r2SCAN+D3(BJ) gives V2Se5 (vanadium selenide) (No. 59) an average volume per atom of 28.3 Å³/atom. PBEsol predicts that CaCu6O8 (calcium copper oxide) (No. 225) has a DOS near EF (about ±0.4 eV) of 0.489 states/eV per atom.